Formula; Symmetry; System; Theory; Remark; Result
Ca3As2P; P-62m; Sc substituting for Ca (site 2 of 2), 1 in 18; r2SCAN meta-GGA; -; substitution energy 0.12 eV
Pd2CuSn; Pmmm; -; HSE06 hybrid DFT; -; volume 15.5 Å³/atom
rubidium potassium arsenide Rb2KAs; P6_3/mmc; (0001)-oriented surface, 10.7-Å-thick slab; HSE06 hybrid DFT; -; computed smallest direct gap 0.653 eV
lanthanum cobalt nickel oxide La2CoNiO6; R-3; -; HSE12s; -; net moment 0.30 μB/atom
Pd-Ni-Pt compound Pd8Ni3Pt; P1; -; HSE06 hybrid DFT; -; computed band gap 0.00 eV
Mg2SiO4; Fd-3m; Zr dopant on a Mg site (Zr_Mg), sublattice concentration 1/8; HSE06 hybrid DFT; -; substitution energy 2.85 eV
Ni-Ga compound Ni5Ga6; Immm; -; HSE06 hybrid DFT; -; computed band gap 0.00 eV
Sc-Ag compound Sc2Ag3; I4/mmm; neutral N interstitial defect (N_i), 25-atom host supercell; OFR2; -; density of states within about 0.4 eV of the Fermi level 0.620 states/eV per atom
Ta2NbAsP2(010) surface; Amm2; 14.9-Å-thick slab; DFT (PBEsol); -; density of states within about 0.2 eV of the Fermi level 0.380 states/eV per atom
Ba-Sr compound Ba5Sr4; I4/mmm; (100)-oriented surface, 7.2-Å-thick slab; HSE06 hybrid DFT; -; density of states within about 0.2 eV of the Fermi level 1.238 states/eV per atom
Sr2LaSbO6; P2_1/c; neutral missing Sr atom (v_Sr), 40-atom supercell, referenced to the pure elements; r2SCAN meta-GGA; -; defect formation energy 9.11 eV
ordered Ta0.8Nb0.2Mo(110) surface; P4/mmm; 4.5-Å-thick slab; MACE-MPA-0 (machine-learned potential); -; surface energy 2.49 J/m2
ordered HgSe0.5Te0.5(110) surface; Pmn2_1; 4.0-Å-thick slab; mBEEF; -; computed smallest direct gap 2.216 eV
FeSi; Pm-3m; Co substituting for Fe, 1 in 16; r2SCAN+rVV10; -; substitution energy 0.06 eV
CrGa2S4; P-3m1; sheet, 1 layer; OFR2; -; "density of states within about 0.2 eV of the Fermi level 0.537 states/eV per atom; spin polarisation near the Fermi level 59.10 %; largest spin moment on one atom 3.382 μB"
gallium aluminum selenide GaAlSe3; C2/m; -; r2SCAN+D3(BJ); -; "lattice constant a 12.85 Å; lattice constant b 3.670 Å; lattice constant c 10.41 Å; density 4.532 g/cm³; mean distance to the nearest neighbour 2.398 Å; β of the conventional cell 95.14 °"
manganese gallium germanide MnGaGe; P4/nmm; Rh dopant on a Mn site (Rh_Mn), sublattice concentration 1/8; SOGGA; doubtful: it includes the strain energy of another functional's geometry; substitution energy -0.60 eV
lanthanum nickel germanide LaNiGe; P4/nmm; (100)-oriented surface, 4.2-Å-thick slab; PBEsol+DMFT; -; computed band gap 0.00 eV
cesium sodium indium bromide Cs2NaInBr6; Fm-3m; neutral interstitial Cs (Cs_i), 30-atom supercell, referenced to the pure elements; DFT (PBEsol); -; defect formation energy -0.34 eV
ordered In0.75Ga0.25Se0.75S0.25; -; atomically thin sheet; r2SCAN+D3(BJ)-ATM; -; electron affinity 4.30 eV
Sc5Si2Sb; Fmmm; Nb substituting for Sc (9-fold site), 1 in 20; SevenNet-0 (machine-learned potential); -; substitution energy 0.67 eV
ordered Cs0.5Rb0.25K0.25CdP; C2/m; -; MS-PBEl; doubtful: it includes the strain energy of another functional's geometry; energy of mixing from CsKCd2P2 and CsRbCd2P2 in the P-3m1 structure 1.736 meV/atom
V2MoMn; F-43m; (110) surface, 6.2 Å film; DFT (PBEsol); -; work function 4.80 eV
NaGeP(11-20) surface; P6_3mc; 10.9-Å-thick slab; r2SCAN meta-GGA; -; electron affinity 3.14 eV
yttrium scandium oxide YScO3; Pnma; Cr dopant on a Sc site (Cr_Sc), sublattice concentration 1/8; HSE06 hybrid DFT; -; "lattice constant a 5.674 Å; lattice constant b 7.863 Å; lattice constant c 5.390 Å; mean distance from the doped site to its 6 nearest neighbours 2.018 Å; change in volume per atom -1.397 %"
Rh5Ge2Si; Pbam; -; DFT-LDA; -; density of states within about 0.4 eV of the Fermi level 0.517 states/eV per atom
NiCl2; P63mc; Sb substituting for Ni, 1 in 18; r2SCAN+rVV10; -; "lattice constant a 3.482 Å; lattice constant c 11.50 Å; mean distance from the doped site to its 6 nearest neighbours 2.621 Å; change in volume per atom 2.445 %"
Nb-Mn-Fe-Al compound Nb2MnFe2Al; Cmcm; -; DFT (PBEsol); -; volume 13.3 Å³/atom
Cu3PS4; P-43m; neutral Cu vacancy, 32-atom cell, from the pure elements; DFT-LDA; doubtful: it includes the strain energy of another functional's geometry; defect formation energy 0.55 eV
GeSbTe3; P2_1/m; atomically thin sheet, 1-layer slab; DFT-LDA; -; work function 5.06 eV
cesium lithium chromium bromide Cs2LiCrBr6; P-3m1; (10-10)-oriented surface, 6.4-Å-thick slab; PBEsol+SOC; -; electron affinity 3.63 eV
Pb4O2SBr2; C2/m; atomically thin sheet, 2-layer-thick film; r2SCAN+rVV10; -; electron affinity 3.52 eV